First-principles data

Crystal, System, Method, Remark, "Energy of the transition state less that on the clean surface, both relative to the gas [eV]"
reaction Ru(EtCp)(dmpd)* → Ru(dmpd)* + (EtCp)* on Ru(0001) precovered with 3.8 NH per nm², "1.59 nm² cell, dmpd: 2,4-dimethylpentadienyl", RPBE//rev-vdW-DF2, the saddle is mainly another motion than the bond's breaking; the clean surface's value is doubtful, 0.69
the reaction MoOCl4* → MoCl4* + O* on Mo(321) precovered with 10.8 H per nm², 1.11 nm² cell, RPBE//rev-vdW-DF2, "the barrier may be too high, as the path starts above the reactants' lowest state; the layer rearranges into a higher form than its reference, and a lower one may exist; the clean surface's value is doubtful; further bonds break past the saddle", 2.21
"*CH₂CCC → *CH₂C + *C2 on NiSi(111) (Ni/Si-terminated, Si precoverage 13.0 nm⁻²)", slab cell with a surface area of 1.16 nm², optB88-vdW//rev-vdW-DF2, the same calculation in rev-vdW-DF2 missed its lab check on clean surfaces' barriers; the clean surface was searched harder than the layer, 0.54
reaction Rh(acac)(cod)* → Rh(cyclo[CH2CH2CHCHCH2CHCHCH])(acac)* + H* on Rh(111) precovered with 10.2 H per nm², "1.57 nm² cell, acac: acetylacetonate, cod: 1,5-cyclooctadiene", optB88-vdW//rev-vdW-DF2, the same calculation in rev-vdW-DF2 missed its lab check on clean surfaces' barriers; it binds differently on the clean surface, 0.48
reaction Si2H6* + Br* → SiH3SiH2* + HBr* on Si-terminated C54-TiSi2(111) precovered with 8.8 Br per nm², slab cell with a surface area of 1.36 nm², r2SCAN+rVV10//rev-vdW-DF2, "the same calculation in rev-vdW-DF2 missed its lab check on clean surfaces' barriers; the layer has a lower arrangement that the search missed; the barrier may be too high, as the path starts above the reactants' lowest state; the surface itself rearranges; the layer rearranges into a lower form than its reference; the search may have missed a lower arrangement of the layer; may include a further rebuilding of the surface; the layer is metastable; it binds differently on the clean surface", 1.63
the reaction Cu(acac)2* → Cu(acac)* + acac* on Al-terminated θ-CuAl2(001) precovered with 15.9 Al per nm², "1.83 nm² cell, acac: acetylacetonate", r2SCAN+rVV10//rev-vdW-DF2, the same calculation in rev-vdW-DF2 missed its lab check on clean surfaces' barriers; the saddle is mainly another motion than the bond's breaking; the clean surface's value is doubtful, -0.16
the reaction H2* → 2 H* on Ir(111) precovered with 2.9 CH2CHCH2 per nm², 1.03 nm² cell, RPBE//rev-vdW-DF2, the saddle is mainly another motion than the bond's breaking; the clean surface's value is doubtful, 0.13